Simulation summary

interstitial O near the interface of HfO2/SiO2 on Si(001), 1.6 Å into the amorphous HfO2 from interface 2, the first interface of SiO2 with HfO2, bonded to 4 Hf at charge -2, Fermi level at the VBM of Si, against O2 molecules | HISS (remark: one site in one model; not checked against measurements) | formation energy of the -2 charge state -2.14 eV
a-In–Ga–Zn–O with cation ratio In:Ga:Zn = 4:1:1, O atom (bonded to 1 In, 1 Ga and 1 Zn; to 3 In and 1 Ga without the defect; 2.33 Å from the defect) at an O vacancy with one H 4.1 Å away (charge -1; as H on metal; the missing O was bonded to 3 In and 1 Ga; the metals nearest to the vacant site are In at 1.6 Å, In at 1.7 Å, In at 2.5 Å, In at 3.3 Å and In at 3.4 Å) | r2SCAN (remark: not checked against measurements; a learned potential made the glass; it may ionize in a larger cell; metals trap two of the electrons, and in HSE06 such forms are almost never as stable as charge +1; without the cell's charged background, about 0.2 eV higher per unit of positive charge; with the core hole its sign may differ) | initial-state ΔBE(O 1s) vs. the O mean in the defect-free film -0.89 eV | defect-induced initial-state shift in the O 1s binding energy of the same atom -0.86 eV
polar o-HfO<sub>2</sub> with 6.25% of the cations replaced by La and 1.56% of the O sites left vacant as compensation, (111) film with ε<sub>xx</sub> = ε<sub>yy</sub> = +2% in the film plane, one Hf<sub>30</sub>La<sub>2</sub>O<sub>63</sub> SQS supercell, homogeneous reversal, former spacer layers carrying the polarization afterwards and former polar layers acting as spacers | HSE06 on r2SCAN+rVV10 geometries (remark: not checked against measurements; may be too low, as this method's own top may lie elsewhere; another path to the same state is lower) | activation barrier for ferroelectric switching 35.0 meV per formula unit
2H-WS2 [P63/mmc], Mo on W's site next to interstitial H, 2H polytype, at the measured lattice, charge 0, Cs symmetry, local vibrational mode: the highest of 4, mainly a stretch of S-H | HSE06 (remark: rough, as the stretch pulls hard on its neighbours) | harmonic vibrational frequency 2176 cm^-1
rutile GeO2 [P42/mnm], As on Ge's site, net spin 1 μB at charge 0 and 0 μB at charge -1 | HSE06 (remark: one charge is never the lowest (negative U); from an extrapolated curve; such values missed their lab check) | reorganisation energy λ for q = -1, starting at the q = 0 equilibrium geometry 1.01 eV | Huang–Rhys factor on the q = -1 potential energy surface, starting from the q = 0 structure 14
substitutional B on the Zr site in amorphous ZrB<sub>2</sub>, site average | r2SCAN (remark: not checked against measurements; a learned potential made the glass) | substitutional defect formation energy (bulk B and bulk Zr reservoirs) 3.52 eV
diffusion of the pair of substitutional Mo and a vacancy on Ni sites along the Σ5 (310)[001] symmetric tilt grain boundary in CsCl-type NiAl | PBEsol (remark: not checked against measurements) | defect segregation energy, E<sub>seg</sub>, from the NiAl bulk to the boundary (negative for attraction) -1.06 eV
N diffusion along the Ir(111)/Si-terminated 3C-SiC(111) coincidence interface, near-coincidence 4:3 cell, rotated through 30°, SiC layer under 1.9% and 1.9% in-plane strain | r2SCAN (remark: this method missed its lab check; an idealized interface) | energy of substitutional N relative to the lowest-energy N configuration there 0.91 eV | relative energy of interstitial N, referenced to the most stable N state there 0.00 eV